* amorphous InGaZnO$_4$ with a low mass density of 5.53 g cm⁻³, O atom (bonded to 3 In; to 4 In without the defect; 2.58 Å from the defect) at an O vacancy holding one H (charge -1; as H on metal; the missing O was bonded to 3 In and 1 Ga; nearest metals Zn at 1.4 Å, In at 1.8 Å, In at 2.3 Å, Ga at 3.0 Å and Ga at 3.5 Å): r²SCAN (remark: such values missed their lab check; a learned potential made the glass; metals trap two of the electrons, and in HSE06 such forms are almost never as stable as charge +1; includes a lasting rearrangement of the glass) NQCC C_Q for ¹⁷O 5.07 MHz, quadrupolar asymmetry parameter η$_Q$ 0.86